Calculated properties

Q: What does PET-OMat-S (machine-learned potential) give for monoclinic Sn$_3$InIr$_2$Ca$_2$ in Cm, no. 8?
A: The shear modulus (Hill average) is 30.00 GPa, the Young's modulus (Hill average) is 79.04 GPa, the Poisson's ratio (Hill average) is 0.317, the longitudinal speed of sound in a polycrystal is 3.634 km/s, the transverse speed of sound in a polycrystal is 1.879 km/s and the elastic Debye temperature is 220.7 K.

Task: estimate the DFT-PBEsol result for monoclinic SnPbCdZnRb$_4$ in Cm, no. 8.
Answer: shear modulus (Hill average) 6.51 GPa, Young's modulus (Hill average) 16.79 GPa, highest zone-centre vibration of the computed cell 206.3 cm⁻¹, energy of mixing from Rb4Zn2PbSn and Rb4Cd2PbSn in the Amm2 structure 1.869 meV/atom, Poisson's ratio (Hill average) 0.290 and longitudinal speed of sound in a polycrystal 2.226 km/s